r²SCAN predicts that tetragonal Pt₈Ta in I4/mmm, no. 139 (remark: without LO-TO splitting) has a maximum zone-center phonon frequency (no LO-TO splitting) of 177 1/cm.